Computed values

Q: What does HSE06 + one-dimensional multiphonon theory give for W on Si's site in 3C-SiC (space group F-43m) (net spin 0 μB at charge +2 and 1 μB at charge +1) (remark: other routes probably dominate; such values missed their lab check badly, and real capture can be far faster)?
A: The hole capture cross-section σp at room temperature via direct multiphonon emission, defect charge q = +1 before capture is 3.1e-24 cm², the hole capture cross-section σp at 450 K via direct multiphonon emission, defect charge q = +1 before capture is 9.3e-24 cm², the direct multiphonon hole capture coefficient at room temperature for the defect in charge state +1 is 2.8e-17 cm³/s and the Ea(σp) near 300 K, q = +1 before capture is 0.07 eV.

Q: What does DD-r2SCAN + one-dimensional multiphonon theory with HSE06 coupling give for C on O's site next to a vacancy of O in monoclinic HfO2 (space group P21/c) (on the O site with 4 Hf neighbours at a mean 2.20 Å and the O site with 3 Hf neighbours at a mean 2.08 Å, net spin 0 μB at charge +2 and 1 μB at charge +1, in a metastable form at charge +2) (remark: one charge is never the lowest (negative U); a lower electronic state was found; the carrier changes its orbital on the way; one vibration describes it poorly; from an extrapolated curve; near or past the s-wave limit, so it only shows fast capture; such values missed their lab check badly, and real capture can be far faster)?
A: The electron-capture cross section of the +2 charge state at room temperature, direct multiphonon process is 7e-14 cm².

Task: estimate the r2SCAN + one-dimensional multiphonon theory with HSE06 coupling result for an iridium-on-tin substitution in rutile SnO2 (space group P42/mnm, #136) (total spin moment of 2 μB in the +1 charge state and 1 μB in the 0 charge state) (remark: other routes probably dominate; depends on where the coupling is taken; such values missed their lab check badly, and real capture can be far faster).
Answer: hole capture cross-section σp at room temperature via direct multiphonon emission, defect charge q = 0 before capture 7.4e-20 cm²

Task: estimate the r2SCAN + one-dimensional multiphonon theory with HSE06 coupling result for As on O's site in α-Al2O3 (space group R-3c) (net spin 0 μB at charge +3 and 1 μB at charge +2, in a metastable form at charge +3) (remark: it has rearranged away from the named sites; one charge is never the lowest (negative U); the repulsion is overstated; such values missed their lab check badly, and real capture can be far faster).
Answer: hole capture cross-section σp at room temperature via direct multiphonon emission, defect charge q = +2 before capture 6.6e-21 cm²

Q: What does DD-r2SCAN + one-dimensional multiphonon theory with HSE06 coupling give for a chromium-on-aluminum substitution in wurtzite AlN (space group P63mc, #186) (total spin moment of 2 μB in the +1 charge state and 3 μB in the 0 charge state) (remark: other routes probably dominate; such values missed their lab check badly, and real capture can be far faster)?
A: The hole capture cross-section σp at room temperature via direct multiphonon emission, defect charge q = 0 before capture is 1e-24 cm².

Task: estimate the HSE06 + one-dimensional multiphonon theory result for the complex formed by substitutional aluminum and substitutional platinum in diamond cubic Si (total spin moment of 0 μB in the +1 charge state and 1 μB in the 0 charge state) (remark: such values missed their lab check badly, and real capture can be far faster).
Answer: hole capture cross-section σp at room temperature via direct multiphonon emission, defect charge q = 0 before capture 2.1e-15 cm², hole capture cross-section σp at 150 K via direct multiphonon emission, defect charge q = 0 before capture 2.3e-16 cm², hole capture cross-section σp at 450 K via direct multiphonon emission, defect charge q = 0 before capture 5.1e-15 cm², direct multiphonon hole capture coefficient at room temperature for the defect in charge state 0 3.2e-08 cm³/s and Ea(σp) near 300 K, q = 0 before capture 0.07 eV

Q: What does HSE06 + one-dimensional multiphonon theory give for a magnesium-on-titanium substitution in anatase TiO2 (space group I41/amd, #141) (total spin moment of 2 μB in the +2 charge state and 1 μB in the +1 charge state) (remark: the same atoms are lower as another defect; the carrier changes its orbital on the way; the host also self-traps holes; from an extrapolated curve; such values missed their lab check badly, and real capture can be far faster)?
A: The hole capture cross-section σp at room temperature via direct multiphonon emission, defect charge q = +1 before capture is 1.6e-16 cm², the hole capture cross-section σp at 150 K via direct multiphonon emission, defect charge q = +1 before capture is 5.5e-17 cm², the hole capture cross-section σp at 450 K via direct multiphonon emission, defect charge q = +1 before capture is 2.9e-16 cm², the direct multiphonon hole capture coefficient at room temperature for the defect in charge state +1 is 1.5e-09 cm³/s and the Ea(σp) near 300 K, q = +1 before capture is 0.04 eV.

Q: What does HSE06 + one-dimensional multiphonon theory give for the zirconium vacancy in ZrSiO4 (space group I41/amd, #141) (total spin moment of 1 μB in the +1 charge state and 0 μB in the 0 charge state) (remark: the carrier changes its orbital on the way; from an extrapolated curve; near or past the s-wave limit, so it only shows fast capture; such values missed their lab check badly, and real capture can be far faster)?
A: The hole capture cross-section σp at room temperature via direct multiphonon emission, defect charge q = 0 before capture is 3.2e-14 cm², the hole capture cross-section σp at 150 K via direct multiphonon emission, defect charge q = 0 before capture is 4.8e-14 cm², the hole capture cross-section σp at 450 K via direct multiphonon emission, defect charge q = 0 before capture is 2.4e-14 cm², the direct multiphonon hole capture coefficient at room temperature for the defect in charge state 0 is 1.9e-07 cm³/s and the Ea(σp) near 300 K, q = 0 before capture is -0.02 eV.

Q: What does r2SCAN + one-dimensional multiphonon theory with HSE06 coupling give for the complex formed by a titanium-on-silicon substitution and a hydrogen interstitial defect in β-Si3N4 (space group P63/m, #176) (total spin moment of 1 μB in the -2 charge state and 0 μB in the -3 charge state, with a metastable structure in the -2 charge state) (remark: the pair isn't bound at some charges; the repulsion is overstated; such values missed their lab check badly, and real capture can be far faster)?
A: The electron-capture cross section of the -2 charge state at room temperature, direct multiphonon process is 4.5e-22 cm².

Q: What does DD-r2SCAN + one-dimensional multiphonon theory with HSE06 coupling give for a cobalt-on-hafnium substitution in zircon-type HfSiO4 (total spin moment of 5 μB in the 0 charge state and 4 μB in the -1 charge state) (remark: the carrier moves to other atoms on the way, and a lower barrier may exist; such values missed their lab check badly, and real capture can be far faster)?
A: The hole capture cross-section σp at room temperature via direct multiphonon emission, defect charge q = -1 before capture is 2.9e-15 cm².

Task: estimate the r2SCAN + one-dimensional multiphonon theory with HSE06 coupling result for the complex formed by a zinc-on-indium substitution and the indium vacancy in bixbyite In2O3 (6-fold O-coordinated In site (mean distance 2.18 Å) and 6-fold O-coordinated In site (mean distance 2.19 Å), total magnetic moment 4 μB for q = +2 and 3 μB for q = +1) (remark: the same atoms are lower as another defect; the spin is unsure; one charge would lose its carrier to a band; from an extrapolated curve; other routes probably dominate; such values missed their lab check badly, and real capture can be far faster).
Answer: electron-capture cross section of the +2 charge state at room temperature, direct multiphonon process 7.2e-24 cm²

Task: estimate the r2SCAN + one-dimensional multiphonon theory with HSE06 coupling result for a silver-on-zirconium substitution in baddeleyite (ZrO2) (total spin moment of 0 μB in the -1 charge state and 1 μB in the -2 charge state) (remark: the host also self-traps holes; other routes probably dominate; such values missed their lab check badly, and real capture can be far faster).
Answer: hole capture cross-section σp at room temperature via direct multiphonon emission, defect charge q = -2 before capture 2.1e-15 cm²